harmonic transition-state theory on optB88-vdW//rev-vdW-DF2 gives the dissociation of adsorbed CH2CHCHCH2 into adsorbed CH2CHCHCH and H on Ru(10-11) (remark: the same calculation in rev-vdW-DF2 missed its lab check on barriers) a log10 of the forward rate constant in s⁻¹ at 200 °C of 10.5, a log10 of the forward rate constant in s⁻¹ at 300 °C of 11.0, a log10 of the forward rate constant in s⁻¹ at 400 °C of 11.3, a log10 of the reverse reaction rate per site in s⁻¹ at unit coverages and 300 °C of 7.6 and a log10 of the reactive sticking coefficient at 300 °C of 0.0. harmonic transition-state theory on rev-vdW-DF2 gives PH* dissociation to H* and P* on the Rh(111) surface (remark: this method missed its lab check on barriers; the saddle is mainly another motion than the bond's breaking) a log10 of the forward rate constant in s⁻¹ at 200 °C of 10.0, a log10 of the forward rate constant in s⁻¹ at 300 °C of 10.6, a log10 of the forward rate constant in s⁻¹ at 400 °C of 11.0 and a log10 of the reverse reaction rate per site in s⁻¹ at unit coverages and 300 °C of 5.2. harmonic transition-state theory on rev-vdW-DF2 predicts that the dissociation of adsorbed SiCl2 into adsorbed SiCl and Cl on Ni(111) (remark: this method missed its lab check on barriers) has a log10 of the forward rate constant in s⁻¹ at 200 °C of 11.2, a log10 of the forward rate constant in s⁻¹ at 300 °C of 11.4, a log10 of the forward rate constant in s⁻¹ at 400 °C of 11.5, a log10 of the reverse reaction rate per site in s⁻¹ at unit coverages and 300 °C of 6.8 and a log10 of the reactive sticking coefficient at 300 °C of 0.0. harmonic transition-state theory on RPBE//rev-vdW-DF2 gives the dissociation of adsorbed CH3C(CH)O into adsorbed CH3CCH and O on the Al/Co-terminated CoAl(110) surface a log10 of the forward rate constant in s⁻¹ at 200 °C of 7.9, a log10 of the forward rate constant in s⁻¹ at 300 °C of 8.8, a log10 of the forward rate constant in s⁻¹ at 400 °C of 9.4 and a log10 of the reverse reaction rate per site in s⁻¹ at unit coverages and 300 °C of 1.2. harmonic transition-state theory on RPBE//rev-vdW-DF2 predicts that the reaction Al(CH3)2Cl2* + RhCl2* → Al(CH3)Cl2* + Rh(CH3)Cl2* on Al/Rh-terminated RhAl(110) (remark: a lower path, on which other bonds change too, may exist) has a base-10 logarithm of the per-site forward rate constant in s⁻¹ at 200 °C and unit coverages of -0.8, a base-10 logarithm of the per-site forward rate constant in s⁻¹ at 300 °C and unit coverages of 1.4, a base-10 logarithm of the per-site forward rate constant in s⁻¹ at 400 °C and unit coverages of 3.0 and a log10 of the reverse reaction rate per site in s⁻¹ at unit coverages and 300 °C of 0.7. harmonic transition-state theory on rev-vdW-DF2 predicts that the CH2CCCCH2* → CH2CC* + CH2C* step on ruthenium/silicon-terminated CsCl-type RuSi(110) (remark: this method missed its lab check on barriers) has a log10 of the forward rate constant in s⁻¹ at 200 °C of 5.4, a log10 of the forward rate constant in s⁻¹ at 300 °C of 6.8, a log10 of the forward rate constant in s⁻¹ at 400 °C of 7.9, a log10 of the reverse reaction rate per site in s⁻¹ at unit coverages and 300 °C of 4.2 and a log10 of the reactive sticking coefficient at 300 °C of 0.0. harmonic transition-state theory on r2SCAN+rVV10//rev-vdW-DF2 gives the reaction Co(iPr-dad)* → Co* + iPr-dad* on Co/Si-terminated CoSi(100) (iPr-dad: 1,4-diisopropyl-1,4-diazabutadiene) (remark: the same calculation in rev-vdW-DF2 missed its lab check on barriers; the energy of spin polarization is rev-vdW-DF2's; the barrier may be too low, as DFT didn't follow the whole path; a much lower path may exist; the slab's lower magnetic state isn't used) a log10 of the forward rate constant in s⁻¹ at 200 °C of -8.2, a log10 of the forward rate constant in s⁻¹ at 300 °C of -4.4, a log10 of the forward rate constant in s⁻¹ at 400 °C of -1.8 and a log10 of the reverse reaction rate per site in s⁻¹ at unit coverages and 300 °C of 2.0. harmonic transition-state theory on r2SCAN+rVV10//rev-vdW-DF2 predicts that CH3N(CH3)NH* → N(CH3)2* + NH* on N/Ti-terminated TiN(100) (remark: the same calculation in rev-vdW-DF2 missed its lab check on barriers) has a log10 of the forward rate constant in s⁻¹ at 200 °C of 4.3, a log10 of the forward rate constant in s⁻¹ at 300 °C of 5.9, a log10 of the forward rate constant in s⁻¹ at 400 °C of 7.1 and a log10 of the reverse reaction rate per site in s⁻¹ at unit coverages and 300 °C of -1.6.